Simulation summary

K3AsBr6 (P21/c); r2SCAN+rVV10; As–Br nearest-neighbor distance 2.65 angstrom; K–Br nearest-neighbor distance 3.15 angstrom
LiMnIn<sub>4</sub>S<sub>8</sub> (Cm); DFT-r2SCAN; Mn–S nearest-neighbor distance 2.38 angstrom; Li–S nearest-neighbor distance 2.40 angstrom; In–S nearest-neighbor distance 2.47 angstrom
CaYb(CN<sub>2</sub>)Cl<sub>2</sub> (Cm); DFT-r2SCAN; C–N nearest-neighbor distance 1.23 angstrom; Ca–N nearest-neighbor distance 2.44 angstrom; Yb–N nearest-neighbor distance 2.44 angstrom; Yb–Cl nearest-neighbor distance 2.86 angstrom
Ti<sub>2</sub>TaP<sub>2</sub> (P4/mbm); DFT-r2SCAN; Ti–P nearest-neighbor distance 2.53 angstrom; Ta–P nearest-neighbor distance 2.54 angstrom
Ag<sub>2</sub>Pb<sub>5</sub>Cl<sub>12</sub> (C2/m); r2SCAN+rVV10; Ag–Cl nearest-neighbor distance 2.63 angstrom; Pb–Cl nearest-neighbor distance 2.77 angstrom
ZrPd<sub>2</sub>Si<sub>2</sub> (I4/mmm); DFT-r2SCAN; closest Si–Si contact distance 2.28 angstrom; Pd–Si nearest-neighbor distance 2.42 angstrom; Zr–Si nearest-neighbor distance 3.01 angstrom
Rh<sub>5</sub>B<sub>4</sub> (P6<sub>3</sub>/mmc); DFT-r2SCAN; Rh–B nearest-neighbor distance 2.07 angstrom
Y<sub>2</sub>GeTe (R-3m); r2SCAN+rVV10; Y–Ge nearest-neighbor distance 2.89 angstrom; Y–Te nearest-neighbor distance 3.15 angstrom